DFT results

rhombohedral NiCu3Al4 (space group R-3m, No. 166) by r2SCAN → crystallographic density Dx 5.91 g/cm^3, energy relative to the most stable decomposition products 40 meV/atom, atomisation energy per atom 4.17 eV per atom, total density of states (TDOS) at EF 0.17 per eV per atom